With r2SCAN+D4, we obtain for Bi$_{2}$O$_{3}$ (R-3c) (remark: without LO-TO splitting) a maximum zone-center phonon frequency (no LO-TO splitting) of 536 cm-1.